Computed values

MnWPt10 (C2/m) by HSE06 (remark: not the ground state) => calculated band gap 0.0 eV
wurtzite GaN (P63mc) by DD-RSH-CAM => calculated band gap 3.7 eV [experimental value: band gap 3.4 eV (bulk)]
MgRuPdIn (F-43m) by MS2 => calculated band gap 0.0 eV
KICl2 (R-3m), on the lattice of RbICl2 by HSE03 => calculated band gap 3.1 eV